Calculated properties

ordered In0.5Al1.5O3 (P-1, #2); r2SCAN; volume: 10.6 Å^3/atom
LiAlTe2 (lithium aluminum ditelluride) (Pna21, #33); HSE06; volume: 30.1 Å^3/atom
Ge3N4 (trigermanium tetranitride) (P-3m1, #164); r2SCAN; volume: 11.2 Å^3/atom
W3C2 (Amm2, #38); r2SCAN; volume: 11.6 Å^3/atom